DFT results

MgMo2S4 (Fd-3m, #227) by PBEsol -> Poisson's ratio νH in the Hill approximation 0.457, longitudinal wave velocity of the polycrystalline aggregate 5.266 km/s, aggregate shear-wave velocity VS 1.477 km/s, elastic Debye temperature θD 189.6 K
CaSbY (P4/nmm, #129) by PBEsol -> Poisson's ratio νH in the Hill approximation 0.237, longitudinal wave velocity of the polycrystalline aggregate 4.287 km/s, aggregate shear-wave velocity VS 2.516 km/s, elastic Debye temperature θD 270.4 K
BaCdPt4 (F-43m, #216) by PBEsol -> Poisson's ratio νH in the Hill approximation 0.353, longitudinal wave velocity of the polycrystalline aggregate 3.766 km/s, aggregate shear-wave velocity VS 1.797 km/s, elastic Debye temperature θD 225.3 K
AuNb6Ru (Pm-3, #200) by HSE03 -> Poisson's ratio νH in the Hill approximation 0.314, longitudinal wave velocity of the polycrystalline aggregate 5.734 km/s, aggregate shear-wave velocity VS 2.988 km/s, elastic Debye temperature θD 385.9 K
AgCl6CsFrGa (F-43m, #216) by PBEsol -> Poisson's ratio νH in the Hill approximation 0.337, longitudinal wave velocity of the polycrystalline aggregate 3.281 km/s, aggregate shear-wave velocity VS 1.627 km/s, elastic Debye temperature θD 182.9 K
AlPtV6 (Pm-3, #200) by HSE06 -> Poisson's ratio νH in the Hill approximation 0.294, longitudinal wave velocity of the polycrystalline aggregate 6.619 km/s, aggregate shear-wave velocity VS 3.573 km/s, elastic Debye temperature θD 499.5 K
BaSrGaGe (Amm2) by PBEsol -> Poisson's ratio νH in the Hill approximation 0.233, longitudinal wave velocity of the polycrystalline aggregate 3.436 km/s, aggregate shear-wave velocity VS 2.027 km/s, elastic Debye temperature θD 212.4 K
Nowotny–Juza AsLiZn by PBEsol -> Poisson's ratio νH in the Hill approximation 0.207, longitudinal wave velocity of the polycrystalline aggregate 4.979 km/s, aggregate shear-wave velocity VS 3.026 km/s, elastic Debye temperature θD 387.5 K